| Compound | Symmetry | Method | Calculated bandgap [eV] |
|---|---|---|---|
| IrNi3Ge2 | P3m1 | r2SCAN | 0.00 |
| NbV2Ge6 | C222 | PBEsol | 0.00 |
| CdI2-type silicon(IV) sulfide | - | HSE06+D3 | 2.26 |
| CaSiCl$_6$ | R$\bar{3}$ | LDA | 3.26 |